Computed values

crystal	system	functional	remark	quadrupole coupling C_Q of ¹⁷O [MHz]
InGaZnO4 (amorphous, low density, 4.75 g/cm³)	O atom (bonded to 1 In and 2 Ga at 1.83 to 2.18 Å), melt-quench model no. 8, without defects	r²SCAN with semicore states	such values missed their lab check; a learned potential made the glass	5.77
amorphous In-Ga-Zn oxide (In:Ga:Zn = 3:1:2)	O atom (bonded to 1 In and 3 Zn; 3.35 Å from the defect) at an O vacancy holding one H (charge +1; as H on metal; the missing O was bonded to 2 In and 2 Zn; nearest metals Zn at 1.9 Å, In at 2.1 Å, In at 2.9 Å, Zn at 3.1 Å and Ga at 3.1 Å)	HSE06 on r²SCAN geometries	such values missed their lab check; a learned potential made the glass; the sign means little, as η is near 1	-2.87